| compound | space group | functional | optical absorption per unit volume of a small spherical particle in water between 400 and 700 nm [μm²/μm³] | optical absorption per unit volume of a small spherical particle in water between 700 and 1350 nm [μm²/μm³] |
|---|---|---|---|---|
| La3Ir3Sb4 | I-43d, no. 220 | DFT-r2SCAN | 14 | 8.1 |
| Y3MgAl2 | P-3m1 | DFT-r2SCAN | 13 | 3.3 |
| La2AlSi2 | Pbam | DFT-r2SCAN | 14 | 4.6 |
| BaAl2 | Imma, no. 74 | DFT-r2SCAN | 10 | 3.3 |
| TiAlB4 | Immm, no. 71 | DFT-r2SCAN | 14 | 6.4 |
| Sc2Zn | Pnma, no. 62 | DFT-r2SCAN | 18 | 5.0 |
| Sc3Ta2NbC6 | C2/m | DFT-r2SCAN | 17 | 6.4 |
| Ni3AgO | Pm-3m, no. 221 | DFT-r2SCAN | 16 | 8.4 |